Simulation summary

amorphous Al2O3 on monolayer MoS2, O atom (bonded to 1 H at 0.95 Å and 2 Al at 1.77 to 1.98 Å; 3.0 Å from the defect's centre; 2.2 Å into the amorphous Al2O3 from the interface) at an O dangling bond (backed by one Al) with F in place of the O (charge 0; 0.8 Å into the amorphous Al2O3 from the interface) in a stack by HSE06 on HSE06+D3(BJ) geometries (remark: one small model of the interface) -> intrinsic-atomic-orbital (IAO) charge of O (ground state) -0.80 e
α-cristobalite SiO2(101) with 4.9 single silanols per nm², reaction O-AlMe(OiPr)* + NH2 → O-Al(OiPr)(CH2)* + NH3 (hydrogen abstraction by a radical; following O-H* + AlMe2(OiPr) → O-AlMe(OiPr)* + CH4; the grafted Al is bonded to one O and one OH of the surface), 1.63 nm² cell by RPBE//r²SCAN+rVV10 (remark: not checked against measurements) -> reaction energy (from the separated reactants to the separated products) -0.35 eV, reaction energy (from the separated reactants to the adsorbed products, before desorption) -0.68 eV, desorption energy of the gaseous product 0.33 eV
solid C3H12BN (SMILES [BH3-][N+](C)(C)C), crystal of discrete molecules packed in R3m, 1 f.u. in the primitive cell by rev-vdW-DF2 (remark: this method missed its lab check on differences between like compounds) -> change in zero-point energy on sublimation -4.1 kJ/mol
parallel heterobilayer of SnSe2 on ZrSe2 with AbC AbC stacking, site order bottom to top, uppercase = anion, coherently strained layers by rev-vdW-DF2 (remark: not checked against measurements) -> calculated band gap 0.4 eV